Calculations on dilute-limit Os incorporation in ZrHf5N6 (C2/m) with DFT-r2SCAN yield a solution energy of Os on the Zr site of 3.73 eV, an enthalpy of solution of Os substituting for Zr at the solubility limit of 3.73 eV and a change in supercell volume on replacing one zirconium atom with osmium of -3.7 Å³.